Computed values

Crystal, Space group, Functional, Wavenumber of the lowest-lying optical phonon at the Brillouin zone centre (negative if imaginary) [1/cm]
Ba6PdSr2, Fm-3m, SevenNet-l3i5 (machine-learned potential), 40.37